Compound  Space group  System  Method  Remark  Result
WBr₄* on Si-terminated t-WSi₂(112)  -  -  rev-vdW-DF2  the surface itself rearranges  shortest bond from adsorbate W to surface Si 2.52 Å; shortest bond from adsorbate W to surface W 2.68 Å; shortest bond from adsorbate Br to surface Si 2.37 Å; longest W-Br bond length within the adsorbate 2.85 Å
BuOH adsorbed on α-cristobalite SiO2(101) with 2.4 OSiMe3 and 2.4 OH per nm²  -  coverage 0.61 per nm², intact  ωB97M-V//r²SCAN+rVV10  not checked against measurements; one of several forms of this termination  adsorption energy (negative if bound) -0.92 eV
Hg7 Rb2  P$\bar{3}$m1  after r2SCAN structural relaxation  HSE06 + Boltzmann transport with a constant relaxation time  the same calculation in r2SCAN missed its lab check on Hall coefficients for a constant mean free path  ordinary weak-field Hall coefficient at 295 K (negative if electron-like) (field along a) -2.16 ×10⁻¹⁰ m³/C; ordinary weak-field Hall coefficient at 295 K (negative if electron-like) (field along c) 5.00 ×10⁻¹⁰ m³/C; ordinary weak-field Hall coefficient at 295 K (negative if electron-like) (averaged over directions) 0.229 ×10⁻¹⁰ m³/C
aqueous [MoOCl$_2$(H$_2$O)$_3$] complex  -  octahedral coordination, spin singlet  B3LYP-D4/C-PCM with 12 explicit outer waters  -  mean bond length from Mo to Cl 2.509 Å; mean bond length from Mo to oxo 1.680 Å; mean bond length from Mo to water 2.194 Å; number of hydrogen bonds donated to the outer waters 6; number of hydrogen bonds accepted from the outer waters 6